First-principles data

the reaction Cu(CF3C(O)CC(CF3)O)(cod)* → Cu(cod)* + CF3C(O)CC(CF3)O* on Al/Cu-terminated θ-CuAl2(101) (cod: 1,5-cyclooctadiene) was studied in rev-vdW-DF2 (remark: this method puts whole depositions too far uphill), where its energy of reaction with all species adsorbed separately equals -0.87 eV.
Within r2SCAN on r2SCAN+rVV10 geometries, a surface O atom (bonded to 3 Mo, and to In of the adsorbate; 0.1 Å above the adsorbate-free surface's top heavy atom; one of 2 alike) beside the adsorbed product of the step InMe3 → InMe2* + Me* on Mo(110) with one threefold-site O atom per two top-layer Mo atoms (2×1 periodicity) (adsorbed at a surface density of 0.89 × 10¹⁴ per cm²) (remark: the product may have lower forms) is found to have an O Bader charge (ground state) of -1.20 e, a Bader charge on O in the core-hole state, including the charge of the hole of -0.81 e and a spread of initial-state O 1s binding-energy shifts over like sites (maximum minus minimum) of 0.10 eV.